Simulation summary

- GaCuTeS in Cc, vanadium-for-Cu substitution, growth conditions most conducive to defect formation: r2SCAN with HSE06 band edges formation energy with Fermi level at valence band top (charge +2) 0.61 eV, formation energy with Fermi level at valence band top (charge +1) 0.83 eV, formation energy with Fermi level at valence band top (charge 0) 2.20 eV, formation energy with Fermi level at valence band top (charge -1) 3.96 eV, formation energy with Fermi level at valence band top (charge -2) 5.74 eV, formation energy with Fermi level at valence band top (charge -3) 7.74 eV